Computed values

* Mg_3 cluster on the clean Ti-terminated TiN(111) surface, lowest flat-lying form: PBEsol (remark: the slab's magnetism may be an artefact) shortest Mg-Mg distance within the cluster 3.24 Å, shortest distance to a surface Ti atom 2.89 Å, net Hirshfeld spin moment on the cluster 0.0 μB, adhesion energy against the free cluster frozen in this shape (positive if bound) 5.84 eV